{"compound": "LaLuO3", "space_group": "P3m1", "method": "PBEsol", "remark": "doubtful", "harmonic mean of the directional hole effective masses [m_e]": 1.087}
{"compound": "AlSb", "space_group": "Pa-3", "method": "LAK", "harmonic mean of the directional hole effective masses [m_e]": 0.116, "expt.": "AlSb (zincblende, F-43m): hole mass = 0.4 m_e (300 K)"}
{"compound": "YInAlN3", "space_group": "P2_1", "method": "PBEsol", "remark": "doubtful", "harmonic mean of the directional hole effective masses [m_e]": 1.881}
{"compound": "Al2InN3", "space_group": "P-3m1", "system": "+1% biaxial strain in the (0001) plane", "method": "LDA", "harmonic mean of the directional hole effective masses [m_e]": 0.775}
{"compound": "ordered Cd2Sb3I0.5Cl0.5", "space_group": "C2", "method": "PBE", "harmonic mean of the directional hole effective masses [m_e]": 0.587}
{"compound": "RbO4Cl", "space_group": "F-43m", "system": "+2.4% biaxial strain in (001), no Poisson relaxation", "method": "PBE", "remark": "doubtful", "harmonic mean of the directional hole effective masses [m_e]": 3.681}
{"compound": "ordered Ge1.5Si1.5N4", "space_group": "Pm", "system": "biaxially strained by -1.2% in the (100) plane", "method": "PBE", "remark": "doubtful", "harmonic mean of the directional hole effective masses [m_e]": 1.383, "E(ε) − E(0) [meV/atom]": 4.741}
{"compound": "alpha-Sr3P2O8", "space_group": "R-3m", "system": "+2% uniaxial strain along [11-20]", "method": "WC", "harmonic mean of the directional hole effective masses [m_e]": 1.883, "E(ε) − E(0) [meV/atom]": 2.022, "axial stress under uniaxial loading (tensile positive) [GPa]": 2.542}
{"compound": "Li2HgI4", "space_group": "I-4", "method": "MS2", "harmonic mean of the directional hole effective masses [m_e]": 0.766}
{"compound": "KLiTa2O6", "space_group": "R3", "method": "r2SCAN", "remark": "doubtful", "harmonic mean of the directional hole effective masses [m_e]": 1.855}
{"compound": "KBiHf2O6", "space_group": "Pmm2", "system": "under uniaxial strain of +3% in the [100] direction", "method": "PBEsol", "remark": "doubtful", "harmonic mean of the directional hole effective masses [m_e]": 1.671, "E(ε) − E(0) [meV/atom]": 8.212}
{"compound": "YGaAlN3", "space_group": "Imm2", "system": "external pressure of 4 GPa", "method": "PBEsol", "harmonic mean of the directional hole effective masses [m_e]": 0.455}